α-cristobalite SiO₂(101) slab bearing 4.9 single silanols (≡Si-OH) per square nanometer of surface, band of the antisymmetric Si-O stretch of O bonded to two Si (one mode per cell) at the reacting site after the step O-H* + SiMe3(OMe) → O-SiMe2(OMe)* + CH4, 1.6 nm² cell; rev-vdW-DF2 (remark: such values missed their lab check in r2SCAN+rVV10; the product may have lower forms); harmonic normal-mode frequency: 1150 cm^-1